La2Ni2Zn (space group Immm), (101) surface, ending in Zn over La and, on the other side, ending in La over 2 Ni
functional: r2SCAN
surface energy γ̄ (mean of top and bottom surfaces): 1.08 J/m²
mean direction-averaged surface stress (tensile positive): 1.2 N/m

Remeika phase La3Ru4Sn13, (100) face, outermost layer 2 Sn, subsurface 2 Sn and LaRu4 and, on the other side, outermost layer La2Sn5, subsurface 2 Sn
functional: r2SCAN
surface energy γ̄ (mean of top and bottom surfaces): 0.99 J/m²
mean direction-averaged surface stress (tensile positive): 1.0 N/m

orthorhombic Zr2SeS3 (space group Pmn2_1), (001) face, outermost layer Se, subsurface S and, on the other side, outermost layer 2 S, subsurface 2 Zr
functional: r2SCAN+rVV10
surface energy γ̄ (mean of top and bottom surfaces): 0.15 J/m²
cleavage energy Ecl: 18.3 meV/Å^2
mean direction-averaged surface stress (tensile positive): 0.0 N/m

ZnPtSbO6 (space group P-31c), (10-13) surface, ending in half a plane of O over Zn, O, PtO, half a plane of O and SbO and, on the other side, ending in half a plane of O over O, PtO, half a plane of O and SbO
functional: r2SCAN
surface energy γ̄ (mean of top and bottom surfaces): 0.91 J/m²
mean direction-averaged surface stress (tensile positive): 0.8 N/m

Ba2YCu4O8 (space group Cmmm), (001) surface, ending in Ba2YO2 over Cu4O6 and, on the other side, ending in Cu4O6 over Ba2YO2
functional: r2SCAN
surface energy γ̄ (mean of top and bottom surfaces): 1.19 J/m²
mean direction-averaged surface stress (tensile positive): 1.5 N/m

monoclinic W2As3 (space group C2/m), (20-1) face, outermost layer As, subsurface W and, on the other side, outermost layer As, subsurface As
functional: r2SCAN
surface energy γ̄ (mean of top and bottom surfaces): 1.41 J/m²
mean direction-averaged surface stress (tensile positive): 1.4 N/m

tetragonal Nb3B2 (space group P4/mbm), (110) face, outermost layer Nb, subsurface 2 Nb and, on the other side, outermost layer B, subsurface Nb2B2
functional: r2SCAN
surface energy γ̄ (mean of top and bottom surfaces): 3.31 J/m²
mean direction-averaged surface stress (tensile positive): 2.8 N/m

orthorhombic V6CrMn (space group Amm2), (100) face, outermost layer V3Mn, subsurface V3Cr and, on the other side, outermost layer V3Cr, subsurface V3Mn
functional: r2SCAN
surface energy γ̄ (mean of top and bottom surfaces): 2.59 J/m²
mean direction-averaged surface stress (tensile positive): 0.3 N/m

hexagonal Y10Ge3Sb3 (space group P-62m), (10-11) face, outermost layer a half layer of Y, subsurface Ge and, on the other side, outermost layer a half layer of Y, subsurface Sb
functional: r2SCAN
surface energy γ̄ (mean of top and bottom surfaces): 1.20 J/m²
mean direction-averaged surface stress (tensile positive): 1.1 N/m

monoclinic Y2Ti3Si4 (space group P2_1/c), (001) face, outermost layer Ti, subsurface Y and, on the other side, outermost layer Y, subsurface 2 Si
functional: r2SCAN
surface energy γ̄ (mean of top and bottom surfaces): 1.78 J/m²
mean direction-averaged surface stress (tensile positive): 1.4 N/m

tetragonal Mn3Co4Al (space group I4/mmm), (001) face, outermost layer MnAl, subsurface 2 Co and, on the other side, outermost layer 2 Co, subsurface 2 Mn
functional: r2SCAN
surface energy γ̄ (mean of top and bottom surfaces): 2.22 J/m²
mean direction-averaged surface stress (tensile positive): 2.3 N/m

tetragonal Sc4Pt5In (space group P4/mmm), (101) face, outermost layer a half layer of ScPt, subsurface PtIn and, on the other side, outermost layer a half layer of ScPt, subsurface ScPt, ScPt and ScPt
functional: r2SCAN
surface energy γ̄ (mean of top and bottom surfaces): 1.67 J/m²
mean direction-averaged surface stress (tensile positive): 1.2 N/m

Mg2Ni3Si (space group R-3m), (0001) surface, ending in Si over Mg and, on the other side, ending in Mg over 3 Ni
functional: r2SCAN
surface energy γ̄ (mean of top and bottom surfaces): 1.95 J/m²
mean direction-averaged surface stress (tensile positive): 2.1 N/m

perovskite-type CeRh3B, (111) face, outermost layer B, subsurface CeRh3 and, on the other side, outermost layer CeRh3, subsurface B
functional: r2SCAN
surface energy γ̄ (mean of top and bottom surfaces): 1.90 J/m²
mean direction-averaged surface stress (tensile positive): 2.3 N/m

rock-salt LuSe (space group Fm-3m), (111) surface, ending in Se over Lu and, on the other side, ending in Lu over Se
functional: r2SCAN
surface energy γ̄ (mean of top and bottom surfaces): 0.85 J/m²
mean direction-averaged surface stress (tensile positive): 1.1 N/m

tetragonal Mn5Sn7 (space group I4mm), (101) face, outermost layer 2 Sn, subsurface Sn and, on the other side, outermost layer Mn, subsurface Sn
functional: r2SCAN
surface energy γ̄ (mean of top and bottom surfaces): 0.73 J/m²
mean direction-averaged surface stress (tensile positive): 0.9 N/m